Compound & Symmetry & Case & Theory & Remark & Result \\
\hline
Cu & Fm-3m & cleavage through a sheet of Se on Cu sites in the (100) plane, 3.92 Se per nm² or 1 per 4 primitive cells of the plane, neutral cell, cut between atomic planes 1.79 Å apart & r2SCAN meta-GGA & - & energy per unit area to pull the two half-crystals rigidly apart by 2.2 Å 2.254 J/m^2; ideal work of separation (rigid, fully separated) 2.524 J/m^2 \\
germanium (Ge) & Fd3̄m & cleavage fracture on a (100) plane decorated with Si_Ge substitutional defects, 1.55 Si per nm² or 1 per 4 primitive cells of the plane, neutral cell, cut between atomic planes 1.42 Å apart & r2SCAN meta-GGA & - & energy per unit area to pull the two half-crystals rigidly apart by 2.2 Å 3.255 J/m^2; ideal work of separation (rigid, fully separated) 3.554 J/m^2 \\
titanium(III) nitride (TiN) & Fm3̄m & cleavage fracture on a (100) plane decorated with O_N substitutional defects, 2.79 O per nm² or 1 per 4 primitive cells of the plane, neutral cell, cut between atomic planes 2.12 Å apart, with Ti and N outermost on both sides & r2SCAN meta-GGA & - & energy per unit area to pull the two half-crystals rigidly apart by 2.2 Å 3.201 J/m^2; ideal work of separation (rigid, fully separated) 3.507 J/m^2 \\
disilicon dinitride oxide (Si₂N₂O) & Cmc2₁ & cleavage along the (010) plane, sinoite structure, axes c < b < a, cut between atomic planes 1.37 Å apart, with N outermost on both sides & r2SCAN meta-GGA & - & energy per unit area to pull the two half-crystals rigidly apart by 1.4 Å 5.194 J/m^2; energy per unit area to pull the two half-crystals rigidly apart by 1.9 Å 5.840 J/m^2; energy per unit area to pull the two half-crystals rigidly apart by 2.6 Å 6.132 J/m^2; energy per unit area to pull the two half-crystals rigidly apart by 3.6 Å 6.235 J/m^2; ideal work of separation (rigid, fully separated) 6.261 J/m^2 \\
cobalt disilicide (CoSi₂) & Fm3̄m & (111) cleavage with H occupying interstitial sites on the fracture plane, fluorite-type structure, 2.05 H per nm² or 1 per 4 primitive cells of the plane, neutral cell, cut between atomic planes 1.53 Å apart, with Si outermost on both sides & r2SCAN meta-GGA & the guest affects this cut only indirectly & energy per unit area to pull the two half-crystals rigidly apart by 0.25 Å 0.413 J/m^2; energy per unit area to pull the two half-crystals rigidly apart by 0.45 Å 1.005 J/m^2; energy per unit area to pull the two half-crystals rigidly apart by 0.65 Å 1.590 J/m^2; energy per unit area to pull the two half-crystals rigidly apart by 0.9 Å 2.207 J/m^2; energy per unit area to pull the two half-crystals rigidly apart by 1.4 Å 2.956 J/m^2; energy per unit area to pull the two half-crystals rigidly apart by 2.2 Å 3.273 J/m^2 \\